Formula, Space group, System, Method, Remark, Result
ordered Cd0.25Zn0.75S, "P3m1, trigonal", -, r²SCAN, -, m_h* (harmonic average over directions) 0.547 m₀
AgHZnP2O7, "P-1, triclinic", -, GGA-PBE, doubtful, m_h* (harmonic average over directions) 6.914 m₀
Mg7ZnO8, Cmmm, -0.75% uniaxial strain along [100], DFT-LDA, doubtful, m_h* (harmonic average over directions) 1.764 m₀
ordered Zr0.5Ti0.5O2, "Pc, monoclinic", -0.75% uniaxial strain along [100], GGA-PBE, doubtful, m_h* (harmonic average over directions) 2.718 m₀
HfZrSn2S8, -, free-standing 2D crystal, DFT-LDA, -, m_h* (harmonic average over directions) 0.345 m₀
In5GaP6, "Cm, monoclinic", -, r²SCAN, -, m_h* (harmonic average over directions) 0.163 m₀
Lu2TaNbO8, "C2, monoclinic", -, GGA-PBE, -, m_h* (harmonic average over directions) 1.855 m₀
Sc3GaAlN5, "I4mm, tetragonal", +0.75% biaxial strain in the (001) plane, GGA-PBEsol, doubtful: the gap is so narrow that the bands may be inverted, m_h* (harmonic average over directions) 0.309 m₀
Sn3GeSi2N8, "Pm, monoclinic", -1.5% uniaxial strain along [010], GGA-PBE, doubtful, m_h* (harmonic average over directions) 1.485 m₀
buetschliite (K2CaC2O6), -, -, PBE+D3, doubtful, m_h* (harmonic average over directions) 2.325 m₀
TiOF2, "P4/mmm, tetragonal", -, GGA-PBE, doubtful, m_h* (harmonic average over directions) 0.880 m₀
Sc4AlBN6, P3m1, -, GGA-PBEsol, -, m_h* (harmonic average over directions) 2.322 m₀
MgSnO2, "P4mm, tetragonal", at 6 GPa, PBEsol+D3, -, m_h* (harmonic average over directions) 0.814 m₀
ScInN2, C2/m, "+1.6% uniaxial strain along [001], other dimensions held", DFT-LDA, -, m_h* (harmonic average over directions) 0.533 m₀
TiSO5, "Pnma, orthorhombic", -0.8% biaxial strain in the (001) plane, GGA-PBEsol, doubtful, m_h* (harmonic average over directions) 1.475 m₀
TaNbO5, Pm, "+1.6% biaxial strain in the (001) plane, other dimensions held", GGA-PBEsol, doubtful, m_h* (harmonic average over directions) 2.189 m₀
Zn6GaAl3O12, "Cm, monoclinic", -, GGA-PBEsol, -, m_h* (harmonic average over directions) 1.175 m₀
rutile SnO2, "P42/mnm, tetragonal", -, AM05, -, m_h* (harmonic average over directions) 1.431 m₀
Pb2ZrTiO6, "Amm2, orthorhombic", +2% uniaxial strain along [100], GGA-PBEsol, -, m_h* (harmonic average over directions) 0.544 m₀; strain energy 2.635 meV/atom; uniaxial stress σ (positive in tension) 3.228 GPa
high tridymite (SiO2), -, +2.4% uniaxial strain along [11-20], r²SCAN, doubtful, m_h* (harmonic average over directions) 1.565 m₀
BiSnSbS4, -, free-standing 2D crystal, GGA-PBEsol, doubtful, m_h* (harmonic average over directions) 0.878 m₀
SiS2, -, "free-standing 2D crystal, on the lattice of GeS2", PBE+SOC, -, m_h* (harmonic average over directions) 0.732 m₀
Sc2InAlN4, "Cm, monoclinic", -, RPBE, -, m_h* (harmonic average over directions) 0.494 m₀
BaSrTi2O6, P4/mmm, -, GGA-PBE, doubtful, m_h* (harmonic average over directions) 1.171 m₀